{"formula": "hafnium boride (HfB12)", "sg": "Fm-3m, no. 225", "xc": "r2SCAN", "formation energy from the elements [eV per atom]": -0.20}
{"formula": "ordered CdGe0.5Si0.5As2", "sg": "I-4, no. 82", "xc": "r2SCAN+rVV10", "formation energy from the elements [eV per atom]": -0.16}
{"formula": "La-Co-Ga compound LaCo3Ga2", "sg": "P6/mmm, no. 191", "xc": "r2SCAN", "formation energy from the elements [eV per atom]": -0.25}
{"formula": "SrMgV(PO4)2", "sg": "P-1, no. 2", "xc": "r2SCAN+U", "formation energy from the elements [eV per atom]": -2.88}
{"formula": "Ta-Ni-Rh compound Ta2NiRh5", "sg": "Pbam, no. 55", "xc": "r2SCAN", "formation energy from the elements [eV per atom]": -0.60}
{"formula": "ZrGeTe4", "sg": "Cmc21, no. 36", "xc": "r2SCAN+rVV10", "formation energy from the elements [eV per atom]": -0.60}
{"formula": "barium indium iodide (Ba5InI4)", "sg": "I4/m, no. 87", "xc": "r2SCAN", "formation energy from the elements [eV per atom]": -1.42}
{"formula": "Tm6Pd2Al", "sg": "Immm", "xc": "r2SCAN", "formation energy from the elements [eV per atom]": -0.59}
{"formula": "Pd-Au-In compound Pd6Au3In", "sg": "P21/m, no. 11", "xc": "r2SCAN", "formation energy from the elements [eV per atom]": -0.24}
{"formula": "GaGeTe3", "sg": "P-31m", "xc": "r2SCAN+rVV10", "formation energy from the elements [eV per atom]": -0.16}
{"formula": "Mg2Pd3Sb4", "sg": "I4/mmm", "xc": "r2SCAN", "formation energy from the elements [eV per atom]": -0.32}
{"formula": "bismuth chromium oxide (BiCrO3)", "sg": "Pnma, no. 62", "xc": "r2SCAN+U", "formation energy from the elements [eV per atom]": -1.85}